Calculated properties

Within MACE-MPA-0 (machine-learned potential), Al$_3$NP$_2$ (space group No. 44) is found to have a formation energy of -0.79 eV/atom.